Computed values

When ScZn11Si in C2/m is calculated with DFT (r2SCAN), the mean Bader charge (Sc) is 1.51 e, the mean Bader charge (Zn) is -0.09 e and the mean Bader charge (Si) is -0.54 e.

When the Fe-Rh-Cu compound Fe3Rh4Cu in R-3m is calculated with DFT (r2SCAN), the site moments (Cu) is 0.06 μB.

We ran r²SCAN+rVV10 on cesium copper sulfide (CsCuS4) in P212121 and found that its electron density of states mass is 9.8 m_e, its effective density of conduction states at 300 K is 7.7e+20 per cm³, its distance to the next conduction band is 0.00 eV, its hole mass is 6.1 m_e, its hole density of states mass is 11 m_e and its effective density of valence states at 300 K is 9.4e+20 per cm³.

When Co2FeSi in Fm-3m is calculated with DFT (r2SCAN), the colour CIELAB (L*) is 82, the colour CIELAB (a*) is -9, the colour CIELAB (b*) is 0.00 and the colour CIELAB (C*) is 9.

When Ti3Zr3SiAs2 in P-62m is calculated with DFT (r2SCAN), the interband ε2 (3 eV) is 10 and the interband ε2 (5 eV) is 10.

We ran DFT (r2SCAN) on barium tin oxide (BaSn3O4) in P-62c and found that its gap slope with pressure is -34.3 meV/GPa, its calculated gap slope with log volume is 1.30 eV, its calculated least direct gap slope with log volume is 1.30 eV and its hydrostatic bulk modulus is 38.0 GPa.

We ran DFT (r2SCAN) on the Ni-Ru-Ir compound NiRuIr2 in Pmmm and found that its volume is 13 Å³/atom.

When titanium rhodium carbide (Ti2RhC) in R-3m is calculated with DFT (r2SCAN), the permittivity at 633 nm (ε1) is 3.7 and the permittivity at 633 nm (ε2) is 21.

When GeSe2O6 in P21/c is calculated with DFT (r2SCAN), the mean Bader charge (Ge) is 2.59 e, the mean Bader charge (Se) is 2.14 e and the mean Bader charge (O) is -1.15 e.

When the La-Mg-Ag compound La4MgAg3 in Pmmm is calculated with DFT (r2SCAN), the nearest neighbours (La–Ag) is 3.23 Å and the nearest neighbours (La–Mg) is 3.34 Å.

We ran DFT (r2SCAN) on strontium iridium indium germanide (Sr3IrIn3Ge2) in P-62m and found that its mean Bader charge (Sr) is 1.32 e, its mean Bader charge (Ir) is -1.54 e, its mean Bader charge (In) is 0.09 e and its mean Bader charge (Ge) is -1.35 e.

When the V-Mo-Al compound V6Mo5Al in Immm is calculated with DFT (r2SCAN), the bulk modulus is 221 GPa.